formula & space group & functional & magnetisation μ_0M computed with the r²SCAN functional [T] \\
\hline
RbCrF4 & #127 & r²SCAN & 0.00 \\
Fe8N & #139 & r²SCAN & 2.43 \\